DFT results

Sc2ZrS4 (Cmmm, #65) by r2SCAN meta-GGA -> DOS within ~0.2 eV of EF 0.457 states/eV per atom
rock-salt SiC by DFT-LDA -> DOS within ~0.2 eV of EF 0.144 states/eV per atom, ΔE relative to P63mc 675.8 meV atom⁻¹, average Fermi velocity 4.733 10⁵ m/s
TiPt2Ga (P63/mmc, #194) by r2SCAN meta-GGA -> phonon-induced electrical resistivity parallel to the basal plane at 300 K 22.44 micro-ohm cm, ρph(300 K) along c 98.50 micro-ohm cm, electron-phonon coupling constant λ 0.388, conduction-electron mean free path at 300 K 6.362 nm
KMg4P3 (R-3m, #166) by mTASK -> me* 0.40 mₑ
HfCuGeSi (P4/nmm, #129) by r2SCAN meta-GGA -> a-axis length 3.723 Å, lattice parameter c 9.012 Å, volumetric mass density 9.112 g/cm^3, average nearest-neighbor distance ⟨dNN⟩ 2.545 Å
Sc3AlN4 (I4/mmm, #139), biaxial ε∥ = -1%, (001) plane by SevenNet-l3i5 (machine-learned potential) -> average volume per atom 10.7 Å^3/atom
Cs2LiRhF6 (P-3m1, #164) by DFT (PBEsol) -> calculated band gap Eg 2.25 eV
Mg3Pt6Co2Ni (C2/m, #12) by DFT (PBEsol) -> DOS within ~0.4 eV of EF 0.863 states/eV per atom, spin polarization P close to the Fermi level -40.80 %, Hill shear modulus 82.57 GPa, E_Hill 215.7 GPa, ω_max(Γ) of the simulation cell 368.5 cm⁻¹, maximum site-projected spin moment 1.827 μB